r2SCAN+rVV10 run on Cu3VTe2S2 in Cmm2 finished: crystallographic density Dx = 5.32 g/cm^3, energy above the convex hull of competing phases = 18 meV per atom, cohesion energy = 4.05 eV atom⁻¹